Simulation summary

cubic Y2MnS4 (#227)
functional: r²SCAN
one-dimensional rms displacement of Y atoms at 298 K: 0.095 angstrom
one-dimensional rms displacement of Mn atoms at 298 K: 0.101 angstrom
one-dimensional rms displacement of S atoms at 298 K: 0.097 angstrom

chalcopyrite CaGeN2
functional: r²SCAN
remark: signs depend on the cell's orientation
ionic contribution to the Pockels coefficient r63: -2.04 pm/V
ionic contribution to the Pockels coefficient r41: -0.54 pm/V